Formula & Case & Functional & Average Bader charge of Al [e] & Average Bader charge of Zn [e] & Average Bader charge of Hf [e] & Average Bader charge of N [e] \\
\hline
(Zn, Hf) co-doped layered hexagonal AlN with 8.33% Zn and 8.33% Hf on the cation sites, layers held flat & in-plane cell vectors of the wurtzite phase's (0001) plane scaled by +2% biaxial strain, one special quasi-random Al$_{40}$Zn$_{4}$Hf$_{4}$N$_{48}$ cell & r²SCAN+rVV10 & 2.52 & 1.13 & 2.34 & -2.39 \\